Computed values

1. theta-Al2O3, pair made of Mg at the Al position and Si at the Al position, charge +1, spin 1/2, on the Al site with 4 O at a mean 1.77 Å and the Al site with 6 O at a mean 1.93 Å, about C1 symmetry, nucleus: Mg with 6 O at 1.98 to 2.12 Å, part of the defect, 2.12 Å from the atom with the most spin: PBEsol on HSE06 geometries (remark: HSE06, which gave the structure, may spread the hole too far) ²⁵Mg quadrupolar coupling constant C_Q 3.83 MHz, integrated spin magnetization in the atom's Voronoi volume -0.002 electrons
2. rock-salt MgO, pair made of Ga at the Mg position and Ga at the Mg position, charge -1, spin 1/2, about C2h symmetry, nucleus: Mg with 6 O at 2.01 to 2.12 Å, 4.45 Å from the atom with the most spin, mean of 2 alike: PBEsol on HSE06 geometries (remark: this charge is never the stable one) ²⁵Mg quadrupolar coupling constant C_Q -4.94 MHz, integrated spin magnetization in the atom's Voronoi volume 0.004 electrons